Simulation summary

WC predicts that La10Sn6ICl (P-31m) (remark: doubtful: it includes the strain energy of another functional's geometry) has an energy of mixing from La5Sn3I and La5Sn3Cl in the P63/mcm structure of 3.447 meV/atom.